[CHGNet 0.3.0 (machine-learned potential)] Pb2CrWO6 (space group Fm-3m): minimum optical phonon frequency ω_min at the Γ point (imaginary modes negative) = -114.1 cm-1
[DFT-HSE06] Fe₂MnNi (space group Fm-3m): minimum optical phonon frequency ω_min at the Γ point (imaginary modes negative) = 165.5 cm-1
[DFT-PBEsol] InAl3P4 (space group Amm2), -1% biaxial strain in the (100) plane: minimum optical phonon frequency ω_min at the Γ point (imaginary modes negative) = 62.61 cm-1, average high-frequency dielectric constant = 8.886, long-wavelength refractive index n∞ averaged over polarisation directions = 2.981
[DFT-r2SCAN] Hf₃Te₂Se (space group R32): minimum optical phonon frequency ω_min at the Γ point (imaginary modes negative) = 93.30 cm-1
[PET-MAD-S 1.6 (machine-learned potential)] Pd₆AuPt (space group P4/mmm): minimum optical phonon frequency ω_min at the Γ point (imaginary modes negative) = 76.84 cm-1
[DFT-PBEsol] Sc5Cu4Al (space group P4/mmm): minimum optical phonon frequency ω_min at the Γ point (imaginary modes negative) = 67.45 cm-1
[DFT-r2SCAN] nickel trialuminide (space group Pmmm), -0.8% biaxial strain parallel to (001): minimum optical phonon frequency ω_min at the Γ point (imaginary modes negative) = 146.9 cm-1
[PET-OMAD-S (machine-learned potential)] Ga₂Al₅N₄Bi₃ (space group R3m): minimum optical phonon frequency ω_min at the Γ point (imaginary modes negative) = -26.91 cm-1